Calculated properties

AgLiNbO6Ta (space group R3, rhombohedral) was studied in r2SCAN, where its calculated smallest direct gap equals 2.362 eV. Within SCAN, Ru3Ta (space group P63/mmc, hexagonal) is found to have a density of states within about 0.2 eV of the Fermi energy of 1.244 states/eV per atom. AlGaNP (space group P3m1, trigonal) (+1.2% uniaxial strain along [11-20]) was studied in PBEsol, where its calculated bandgap equals 0.00 eV. MoO9W2 (space group Cmmm, orthorhombic) (-3% biaxial strain in the (100) plane) was studied in HSE06@PBE, where its calculated bandgap equals 1.95 eV.